DFT results

amorphous Ta2O5 with 4.7 OH per 100 Å² of surface, tetrakis(dimethylamido)hafnium adsorbed on a full inhibitor layer of aniline (bound by aniline + OH* → C6H6N* + H2O; 3.9 per nm²), less one molecule per cell,, 1.27 nm² surface unit cell, gas-phase pressure of 10 Pa
functional: transition-state theory on ωB97M-V//r2SCAN+rVV10
remark: not checked against measurements; one patch of a glass that a learned potential made; the slab has a lower form; with estimated vibrations
log10 of the fractional coverage of physisorbed or chemisorbed intact molecules in equilibrium with the gas at 250 °C, not counting reactions: -7.6

bare TiN(100) surface, bis(ethylcyclopentadienyl)ruthenium adsorbed on a full inhibitor layer of HCOOH (bound by HCOOH → CHO2* + ½ H2; 5.6 per nm²), 1.78 nm² surface unit cell, gas-phase pressure of 10 Pa
functional: transition-state theory on optB88-vdW//r2SCAN+rVV10
remark: not checked against measurements; with estimated vibrations
log10 of the fractional coverage of physisorbed or chemisorbed intact molecules in equilibrium with the gas at 250 °C, not counting reactions: -5.5

clean (110) surface of tungsten, WCl5 adsorbed on a full inhibitor layer of butanethiol (bound by BuSH → C4H9* + S* + ½ H2; 2.7 per nm²), 1.48 nm² surface unit cell, gas-phase pressure of 10 Pa
functional: transition-state theory on r2SCAN+rVV10
remark: not checked against measurements; it binds more strongly between the inhibitors; the adsorbed precursor is ionized, so this holds only at about one per cell; with estimated vibrations
log10 of the fractional coverage of physisorbed or chemisorbed intact molecules in equilibrium with the gas at 400 °C, not counting reactions: -2.5

bare Pt(111), MoO2Cl2 adsorbed on a full inhibitor layer of ethanol (bound by EtOH → C2H5O* + ½ H2; 4.2 per nm²), less one molecule per cell,, 1.67 nm² cell, gas at 10 Pa
functional: transition-state theory on r2SCAN+rVV10
remark: not checked against measurements; with estimated vibrations
log10 of the fractional coverage of physisorbed or chemisorbed intact molecules in equilibrium with the gas at 400 °C, not counting reactions: -5.4